First-principles data

HSE predicts that a Si-on-Al substitution paired with interstitial H in α-Al2O3 (charge -1, spin 1/2, about C3 symmetry, nucleus: O with 3 Al at 1.78 to 1.88 Å, 2.6 Å from the atom with the most spin, mean of 3 alike) has a principal component of A(¹⁷O) with the smallest absolute value of -42.8 MHz, a ¹⁷O principal hyperfine coupling constant (middle by magnitude) of -42.8 MHz, a ¹⁷O A-tensor eigenvalue of largest magnitude of -64.4 MHz and a core-polarization contribution to the ¹⁷O isotropic hyperfine coupling constant of 4.92 MHz. optB88-vdW//rev-vdW-DF2 predicts that adsorbed Ru(CH2CHCH) on Ru(0001) (remark: the same calculation in rev-vdW-DF2 missed its lab check) has a ΔE_f (vs. Ru(s), CH4(g), H2(g)) of 3.45 eV. LAK on r2SCAN geometries gives an O atom (bonded to 3 Ga; 3.45 Å from the defect) at an O vacancy holding two H (charge +2; as one H on metal and a hydroxyl; the missing O was bonded to 3 Ga; nearest metals Ga at 1.8 Å, Ga at 1.9 Å, Ga at 2.2 Å, Ga at 2.8 Å and Ga at 2.9 Å) in amorphous form of Ga2O3 (remark: such values missed their lab check; a learned potential made the glass) a C_Q (e²qQ/h) of ¹⁷O of 5.73 MHz. transition-state theory on ωB97M-V//r2SCAN+rVV10 predicts that the reaction imidazole → N2C3H3* + H* (by N-H scission, opening one of the surface's Si-O bonds) on SiOCH model surface of methylated a-SiO2 (2.8 Si-CH3/nm², 1.4 OH/nm²) (1.45 nm² cell, gas at 10 Pa) (remark: r2SCAN+rVV10 missed its lab check on sticking probabilities; a lower path may exist; one patch of a glass that a learned potential made; the slab may have a lower form; with estimated vibrations) has a decadic logarithm of the rate coefficient in s⁻¹ for reaction out of the adsorbed state at 250 °C of -12.0. optB88-vdW//r2SCAN+rVV10 gives MoCl5 adsorbed on a full inhibitor layer of 3-hexyne (bound by hexyne → C6H9* + ½ H2; 2.7 per nm²), less one molecule per cell, on clean Cu(111) surface (1.48 nm² cell) (remark: not checked against measurements; the inhibitors move aside, over an unknown barrier) an adsorption energy of the intact molecule, negative when bound of -2.74 eV. r²SCAN gives interstitial hydrogen close to the interface between Al2O3 and Al0.25Ga0.75N(0001) (4.6 Å into the Al0.25Ga0.75N from interface 1, the Ga face, (0001), of Al0.25Ga0.75N against Al2O3, bonded to 1 N at charge +1, bonded to 1 Al + 2 Ga at charge -1) (remark: one site in one model; a metastable level in HSE06; the H stays a proton, with its electrons on the stack's own atoms; its depth differs with its charge; the same calculation in HSE06 missed its lab check) a 0/-1 CTL relative to the Al0.25Ga0.75N VBM of 1.55 eV. transition-state theory on optB88-vdW//r2SCAN+rVV10 predicts that 1-hexyne adsorbed on amorphous HfO2 film surface with an areal OH density of 6.7/nm² (1.19 nm² cell) (remark: not checked against measurements; one patch of a glass that a learned potential made) has an Arrhenius E_a for molecular desorption at 250 °C of 0.98 eV, a log10 of the molecular desorption rate constant in s⁻¹ at 150 °C of 5.4, a log10 of the molecular desorption rate constant in s⁻¹ at 250 °C of 7.7, a log10 of the molecular desorption rate constant in s⁻¹ at 350 °C of 9.2 and a log10 of the molecular desorption rate constant in s⁻¹ at 450 °C of 10.2. r2SCAN+rVV10//rev-vdW-DF2 gives Ta(CH3OH)(CH3O)3N adsorbed on (10-11)-oriented ε-TaN terminated by nitrogen atoms (remark: the same calculation in rev-vdW-DF2 missed its lab check) an energy of formation from Ta(s), CH4(g), H2O(g), NH3(g) and H2(g) of -3.15 eV. HISS + transition-state theory with r2SCAN prefactors predicts that interstitial H in amorphous InGaZnO4 of low density (5.53 g/cm³) (mean over samples) (remark: a learned potential made the glass; the activation energy is too high, to judge by measurements) has a log10 D_eff [cm²/s] (T = 100 °C, E_F = CBM, trapping at q = -1) of -20.4, a log10 D_eff [cm²/s] (T = 200 °C, E_F = CBM, trapping at q = -1) of -16.4, a log10 D_eff [cm²/s] (T = 300 °C, E_F = CBM, trapping at q = -1) of -13.8 and a log10 D_eff [cm²/s] (T = 400 °C, E_F = CBM, trapping at q = -1) of -12.0. PBEsol on r2SCAN+rVV10 geometries gives rock-salt MgO with 4 Be for Mg in 16 formula units (one quasi-random cell, (111) film at -2% biaxial strain, space group P1, pseudocubic axes a ≤ b ≤ c) (remark: not checked against measurements; for one orientation of the dopants) an average oxygen Born charge along a of -1.95 e, an average Born effective charge of O along the b axis of -1.95 e and a mean Z*_cc(O) of -1.94 e. r2SCAN+rVV10 gives the reaction Al (adatom) + Si (top layer) → Al (top layer) + Si (adatom) (an adatom's exchange into the top layer) on clean Si(001)-2×1, strained by +1.5% in its plane (2.44 nm² cell) (remark: not checked against measurements; a bare dimer is flat rather than buckled in some state; a higher saddle may lie on the way; its electronic state is in doubt; on this stretched face a flat dimer may be lower) a barrier height of 1.15 eV and a reverse activation barrier E_a(rev) of 0.88 eV. harmonic transition-state theory on RPBE//rev-vdW-DF2 gives Ta(CH3O)4(a) → Ta(CH3O)3(a) + CH3O(a) at the Al-terminated Al3Ta(110) surface a log₁₀ of the forward rate constant k_f (s⁻¹) at 200 °C of 7.6, a log₁₀ of the forward rate constant k_f (s⁻¹) at 300 °C of 8.8, a log₁₀ of the forward rate constant k_f (s⁻¹) at 400 °C of 9.6 and a log10 of the reverse rate coefficient in s⁻¹ per surface site at 300 °C, for unit coverages of the reacting species of 10.3. scalar-relativistic CCSD(T) gives a single gas-phase pair of neutral Mg and Si atoms (lowest electronic state found, relative to the separate atoms) (remark: not checked against measurements) an E_int at R = 0.8 Å of 104.0 eV, an E_int at R = 0.9 Å of 67.37 eV, an E_int at R = 1 Å of 45.88 eV, an E_int at R = 1.1 Å of 32.55 eV, an E_int at R = 1.2 Å of 23.76 eV and an E_int at R = 1.3 Å of 17.60 eV. r²SCAN gives S trapped at a vacancy of Ti in TiAl (P4/mmm) (S next to 4 Ti and 8 Al) (remark: run without spin, though r2SCAN would give the crystal moments; rough, from a coarse k-mesh) an Ω_rel of -1.9 Å³. ωB97M-V//ωB97X-D3(BJ) gives F atom loss from gas-phase SiF3O⁻ to give SiOF2⁻ (remark: not checked against measurements) a dissociation energy D_0 of 7.11 eV. ωB97M-V//ωB97X-D3(BJ) gives gaseous HfCp(NH2) (name: amido(cyclopentadienyl)hafnium) a weight of Hf-centered 5d orbitals in the relaxed anion's excess-electron orbital of 77 %, a weight of C-centered 2p orbitals in the relaxed anion's excess-electron orbital of 13 %, a weight of Hf-centered 6s orbitals in the relaxed anion's excess-electron orbital of 5 %, an excess-electron orbital weight outside the occupied free-atom shells (relaxed anion) of 4 % and an excess-electron orbital RMS radius (optimised anion) of 1.9 Å.